Calculated properties

Crystal, Space group, System, Method, Remark, Result
TiRhCoGa, No. 216, -, hybrid DFT (HSE06), not the ground state, formation energy -0.89 eV per atom
RuAgF6, P-31c, at 20 GPa, B1WC, -, magnetic moment 0.38 μB per atom
Ta4IrCu3, No. 47, uniaxial [010] strain of +1.5%, hybrid DFT (HSE06), -, "density of states within about 0.2 eV of the Fermi level 0.620 states/eV per atom; energy relative to the unstrained cell 0.859 meV/atom; uniaxial stress, positive in tension 1.373 GPa"
Mg2Pb5S5Se2, No. 8, uniaxial [010] strain of -3%, DFT (PBEsol), -, volume 23.7 Å³ per atom